Simulation summary

r2SCAN gives the 193Ir Mössbauer parameters of IrNiW₂ [Pmm2, No. 25] a quadrupole splitting (QS) at the Ir site of -0.94 mm/s, an iridium electric field gradient (Vzz) of -6.09 ×10²¹ V/m² and an EFG asymmetry parameter η at the Ir site of 0.15.